| formula | space group | case | method | remark | result |
|---|---|---|---|---|---|
| gas-phase DEA to PCl2(hmds) forming PCl2 + hmds⁻ | - | hmds: bis(trimethylsilyl)amido | B2GP-PLYP-D3(BJ)//ωB97X-D3(BJ) | not checked against measurements | thermochemical threshold at 0 K 1.11 eV |
| beta-Si3N4 | P63/m | interstitial Ir, charge -2, spin 1/2, about C3h symmetry, nucleus: Si with 4 N at 1.72 to 1.74 Å, 6.05 Å from the atom with the most spin, mean of 6 alike | HSE06 | this charge is never the stable one; the isotropic part lacks core polarization | ²⁹Si isotropic hyperfine coupling constant -1.15 MHz; axial spin-dipolar term b of the ²⁹Si A-tensor (A∥ = a_iso + 2b) -0.05 MHz |
| gaseous Sn(hmds)2 | - | name: bis(bis(trimethylsilyl)amido)tin | binary-encounter-Bethe (BEB) theory on G0W0 levels//ωB97X-D3(BJ) | not checked against measurements | electron energy E_max at peak ionization cross section 68 eV |
| SiH3CH3 adsorbate on a C54-type TiSi2(111) slab with Si termination and 3.7 preadsorbed N(CH3)2 per nm² | - | 1.36 nm² cell | RPBE//rev-vdW-DF2 | the same calculation in rev-vdW-DF2 missed its lab check on clean surfaces; it binds differently on the clean surface | change in adsorption energy relative to the clean surface (positive = weaker binding) -0.04 eV |
| polar orthorhombic (Pca21) Hf0.5Zr0.5O2 with Ba on 6.25% of the cation sites and W on 6.25% of the cation sites | - | stress-free, one quasi-random Hf14Zr14Ba2W2O64 cell, single domain, axis 1 the long one and 3 along the polarization as counted from fluorite | PBEsol | not checked against measurements | elastic constant C44 74 GPa; elastic constant C55 65 GPa; elastic constant C66 98 GPa |
| Au interstitial in a-La2O3 | - | charge +1, mean over cells' lowest sites | r2SCAN | this method missed its lab check; a learned potential made the glass | nearest-neighbor distance of Au 1.99 Å |
| 5-fold site on the ScF3(100) surface | - | top Sc atom (originally bonded to 5 F) carrying 1 CF3COO (the surface has 1 F fewer), 1.62 nm² cell | r²SCAN+rVV10 | includes a rearrangement of the surface | Sc Bader charge 2.28 e; total Bader charge of the ligands -0.73 e; outward displacement Δz of the scandium atom 0.06 Å; shortest Sc–surface bond length 2.00 Å; number of bonds still linking the Sc atom to the surface 5 |
| titanium nitride Ti2N | P42/mnm, tetragonal | vacancy-mediated Ca diffusion, on Ti's site, paired with a vacancy of Ti | optB86b-vdW on r²SCAN geometries | not checked against measurements | binding energy of the solute–vacancy pair (positive values mean binding) 0.34 eV |